First-principles data

In2GaN2As (space group Imm2) / PET-OMAD-S+D3(BJ) (machine-learned potential) / heat of formation -0.12 eV atom⁻¹
AsBrCd2, isolated sheet, in-plane uniaxial ε = +2.4%, ⊥ shortest lattice translation / DFT-PBE (remark: doubtful: the k-mesh, or the interpolation on it, may be too coarse) / E(ε) − E(0) 1.213 meV atom⁻¹ / σ2D (uniaxial, tensile positive) 0.568 N/m
TiPtPd2Si4 (space group Pm), +2.25% shear strain between [010] and [001] / DFT-PBEsol / density of electronic states g(E) within roughly 0.2 eV on either side of the Fermi level 0.503 states/eV per atom / E(ε) − E(0) 1.707 meV atom⁻¹ / shearing stress 1.648 GPa
rhombohedral scandium titanium oxide (ScTiO3) (space group R-3c, no. 167) / DFT-r2SCAN / cell volume per atom 10.8 Å^3/atom
GeSi2C2 (space group R3m) / MS2 / density of electronic states g(E) within roughly 0.2 eV on either side of the Fermi level 0.122 states/eV per atom
orthorhombic tungsten molybdenum rhenium sulfide (WMo2ReS8) (space group Pmm2, no. 25), under uniaxial strain of +1% in the [100] direction / revPBE / density of electronic states g(E) within roughly 0.4 eV on either side of the Fermi level 0.253 states/eV per atom
ZrRuN2 (space group R-3m), +3.6% shear strain between [0001] and [1-100] / DFT-r2SCAN (remark: without LO-TO splitting) / top zone-centre optical mode 636 cm^-1
orthorhombic AlB3P4 (space group Imm2, no. 44) / PET-MAD-S 1.6+D3(BJ) (machine-learned potential) (remark: doubtful: it relaxed to a cell whose proportions differ from the given one's by over 8%) / minimum optical phonon frequency ω_min at the Γ point (imaginary modes negative) -176.9 cm^-1
monoclinic tantalum tungsten oxide (Ta3WO8) (space group P2/m, no. 10) / DFT-PBE / mean distance between the tungsten site and the 6 closest atoms 2.055 Å
hexagonal LiPd intermetallic (space group P-6m2, no. 187) / DFT-PBEsol / heat of formation -0.40 eV atom⁻¹
trigonal S2SeSn2Zn (space group P3m1, no. 156) / DFT-HSE06 / computed smallest valence-to-conduction band gap at the same k-point 2.485 eV
FeGa3 (space group P42/mnm), +3% biaxial strain in the (001) plane / DFT-PBE / out-of-plane strain ε⊥ for the (001) orientation -3.036 %